DFT results

At the r²SCAN level, Na2MgAlF7 weberite shows an electron effective mass for density of states calculations of 0.58 m_e, an effective DOS Nc (T = 300 K) of 1.1e+19 cm^-3, a ΔE to next CB of 3.57 eV, an effective mass of a hole (m*h) of 8.8 m_e, a DOS effective mass m*_DOS (holes) of 12 m_e and a NV (300 K) of 1.1e+21 cm^-3.
According to r2SCAN+rVV10, C12H10N4O2 (P21/c) has an electron effective mass for density of states calculations of 2.4 m_e, an effective DOS Nc (T = 300 K) of 9.2e+19 cm^-3, a ΔE to next CB of 0.00 eV, an effective mass of a hole (m*h) of 8.9 m_e, a DOS effective mass m*_DOS (holes) of 10 m_e and a NV (300 K) of 8.1e+20 cm^-3.
At the r2SCAN+rVV10 level, NaCa2YBr8 (P2/m, #10) shows an electron effective mass for density of states calculations of 4.4 m_e, an effective DOS Nc (T = 300 K) of 2.3e+20 cm^-3, a ΔE to next CB of 0.00 eV, an effective mass of a hole (m*h) of 5.6 m_e, a DOS effective mass m*_DOS (holes) of 6.8 m_e and a NV (300 K) of 4.5e+20 cm^-3.
At the r²SCAN level, CsS2O4 (P2_1/c, #14) shows an electron effective mass for density of states calculations of 20 m_e, an effective DOS Nc (T = 300 K) of 2.2e+21 cm^-3, a ΔE to next CB of 0.00 eV, an effective mass of a hole (m*h) of 9.6 m_e, a DOS effective mass m*_DOS (holes) of 7.9 m_e and a NV (300 K) of 5.6e+20 cm^-3.
According to r²SCAN, CeNF (P4/nmm) has an electron effective mass for density of states calculations of 39 m_e, an effective DOS Nc (T = 300 K) of 6.2e+21 cm^-3, a ΔE to next CB of 0.00 eV, an effective mass of a hole (m*h) of 1.7 m_e, a DOS effective mass m*_DOS (holes) of 6.0 m_e and a NV (300 K) of 3.7e+20 cm^-3.
At the r²SCAN level, Ag3SBr (Cmcm) shows an electron effective mass for density of states calculations of 0.20 m_e, an effective DOS Nc (T = 300 K) of 2.2e+18 cm^-3, a ΔE to next CB of 1.26 eV, an effective mass of a hole (m*h) of 0.86 m_e, a DOS effective mass m*_DOS (holes) of 1.3 m_e and a NV (300 K) of 3.8e+19 cm^-3.
According to r2SCAN+U, RbAcMo2O7 (P4/mmm, #123) has an electron effective mass for density of states calculations of 8.5 m_e, an effective DOS Nc (T = 300 K) of 6.3e+20 cm^-3, an energy offset of the next same-spin conduction band of 0.00 eV, an effective mass of a hole (m*h) of 2.2 m_e, a DOS effective mass m*_DOS (holes) of 5.7 m_e and a NV (300 K) of 3.4e+20 cm^-3.
At the r²SCAN level, Ba4In6O13 (Iba2, #45) shows an electron effective mass for density of states calculations of 0.29 m_e, an effective DOS Nc (T = 300 K) of 3.8e+18 cm^-3, a ΔE to next CB of 1.45 eV, an effective mass of a hole (m*h) of 0.69 m_e, a DOS effective mass m*_DOS (holes) of 1.5 m_e and a NV (300 K) of 4.6e+19 cm^-3.
At the r2SCAN+U level, Na4FeAl3O8 (P1, #1) shows an electron effective mass for density of states calculations of 16 m_e, an effective DOS Nc (T = 300 K) of 1.5e+21 cm^-3, an energy offset of the next same-spin conduction band of 0.01 eV, an energy separation to the opposite-spin conduction band minimum of 0.33 eV, an effective mass of a hole (m*h) of 17 m_e and a DOS effective mass m*_DOS (holes) of 13 m_e.
According to r2SCAN+rVV10, C18H30O2 (P-1, #2) has an electron effective mass for density of states calculations of 2.6 m_e, an effective DOS Nc (T = 300 K) of 1e+20 cm^-3, a ΔE to next CB of 0.61 eV, an effective mass of a hole (m*h) of 3.6 m_e, a DOS effective mass m*_DOS (holes) of 3.9 m_e and a NV (300 K) of 1.9e+20 cm^-3.
At the r2SCAN+U+rVV10 level, Fe4(C2O4)(PO4)2·2H2O (P2_1/c, #14) shows an electron effective mass for density of states calculations of 12 m_e, an effective DOS Nc (T = 300 K) of 1.1e+21 cm^-3, an energy offset of the next same-spin conduction band of 0.00 eV, a DOS effective mass m*_DOS (holes) of 23 m_e, a NV (300 K) of 2.7e+21 cm^-3 and an energy offset ΔE to the next same-spin valence band of 0.00 eV.
According to r2SCAN+rVV10, NaPbInCl6 (P-31c, #163) has an electron effective mass for density of states calculations of 1.8 m_e, an effective DOS Nc (T = 300 K) of 6e+19 cm^-3, a ΔE to next CB of 0.38 eV, an effective mass of a hole (m*h) of 1.5 m_e, a DOS effective mass m*_DOS (holes) of 2.2 m_e and a NV (300 K) of 8.3e+19 cm^-3.
According to r²SCAN, CaIn2O4 (Fd-3m) has an electron effective mass for density of states calculations of 0.32 m_e, an effective DOS Nc (T = 300 K) of 4.5e+18 cm^-3, a ΔE to next CB of 3.43 eV, an effective mass of a hole (m*h) of 3.3 m_e, a DOS effective mass m*_DOS (holes) of 9.4 m_e and a NV (300 K) of 7.3e+20 cm^-3.
At the r2SCAN+rVV10 level, Cs3Tb2Br9 (R-3c, #167) shows an electron effective mass for density of states calculations of 4.1 m_e, an effective DOS Nc (T = 300 K) of 2.1e+20 cm^-3, a ΔE to next CB of 0.00 eV, an effective mass of a hole (m*h) of 2.0 m_e, a DOS effective mass m*_DOS (holes) of 1.7 m_e and a NV (300 K) of 5.6e+19 cm^-3.
According to r²SCAN, CsRbSb2O4 (C2) has an electron effective mass for density of states calculations of 1.8 m_e, an effective DOS Nc (T = 300 K) of 6.1e+19 cm^-3, a ΔE to next CB of 1.06 eV, an effective mass of a hole (m*h) of 3.4 m_e, a DOS effective mass m*_DOS (holes) of 8.8 m_e and a NV (300 K) of 6.6e+20 cm^-3.
According to r²SCAN, Pm2GaSbO7 (Imma, #74) has an electron effective mass for density of states calculations of 0.37 m_e, an effective DOS Nc (T = 300 K) of 5.5e+18 cm^-3, a ΔE to next CB of 1.44 eV, an effective mass of a hole (m*h) of 3.2 m_e, a DOS effective mass m*_DOS (holes) of 4.8 m_e and a NV (300 K) of 2.6e+20 cm^-3.
According to r2SCAN+rVV10, ordered ZrI0.5Cl2.5 (Amm2, #38) has an electron effective mass for density of states calculations of 4.2 m_e, an effective DOS Nc (T = 300 K) of 2.2e+20 cm^-3, a ΔE to next CB of 0.16 eV, an effective mass of a hole (m*h) of 0.26 m_e, a DOS effective mass m*_DOS (holes) of 3.9 m_e and a NV (300 K) of 2e+20 cm^-3.
At the r2SCAN+rVV10 level, C7H7Cl5Ru (P-1) shows an electron effective mass for density of states calculations of 8.9 m_e, an effective DOS Nc (T = 300 K) of 6.6e+20 cm^-3, a ΔE to next CB of 0.17 eV, an effective mass of a hole (m*h) of 9.6 m_e, a DOS effective mass m*_DOS (holes) of 7.6 m_e and a NV (300 K) of 5.2e+20 cm^-3.
At the r²SCAN level, Li4CuO3 (Cc, #9) shows an electron effective mass for density of states calculations of 19 m_e, an effective DOS Nc (T = 300 K) of 2.1e+21 cm^-3, an energy offset of the next same-spin conduction band of 0.01 eV, an effective mass of a hole (m*h) of 4.0 m_e, a DOS effective mass m*_DOS (holes) of 6.4 m_e and a NV (300 K) of 4.1e+20 cm^-3.
At the r2SCAN+rVV10 level, C11H14BrNO3 (P2_1, #4) shows an electron effective mass for density of states calculations of 15 m_e, an effective DOS Nc (T = 300 K) of 1.5e+21 cm^-3, a ΔE to next CB of 0.00 eV, an effective mass of a hole (m*h) of 19 m_e, a DOS effective mass m*_DOS (holes) of 14 m_e and a NV (300 K) of 1.3e+21 cm^-3.
According to r2SCAN+rVV10, BaNdAuSe2S (Cmcm, #63) has an electron effective mass for density of states calculations of 0.80 m_e, an effective DOS Nc (T = 300 K) of 1.8e+19 cm^-3, a ΔE to next CB of 0.20 eV, an effective mass of a hole (m*h) of 0.54 m_e, a DOS effective mass m*_DOS (holes) of 0.61 m_e and a NV (300 K) of 1.2e+19 cm^-3.
According to r²SCAN, PbCd2F8 (I-42m) has an electron effective mass for density of states calculations of 0.42 m_e, an effective DOS Nc (T = 300 K) of 6.8e+18 cm^-3, a ΔE to next CB of 4.79 eV, an effective mass of a hole (m*h) of 4.0 m_e, a DOS effective mass m*_DOS (holes) of 8.7 m_e and a NV (300 K) of 6.4e+20 cm^-3.
According to r2SCAN+rVV10, K3Se2S (P-62m) has an electron effective mass for density of states calculations of 0.92 m_e, an effective DOS Nc (T = 300 K) of 2.2e+19 cm^-3, a ΔE to next CB of 0.18 eV, an effective mass of a hole (m*h) of 1.8 m_e, a DOS effective mass m*_DOS (holes) of 3.2 m_e and a NV (300 K) of 1.4e+20 cm^-3.
According to r²SCAN, Li5GaO4 (Pbca, #61) has an electron effective mass for density of states calculations of 0.56 m_e, an effective DOS Nc (T = 300 K) of 1.1e+19 cm^-3, a ΔE to next CB of 1.23 eV, an effective mass of a hole (m*h) of 4.3 m_e, a DOS effective mass m*_DOS (holes) of 9.2 m_e and a NV (300 K) of 7e+20 cm^-3.